Co3NiGeSi3 (R3) (+2% equibiaxial strain in (0001)) was studied in GFN1-xTB (tight binding), where its cell volume per atom equals 11.9 A^3/atom.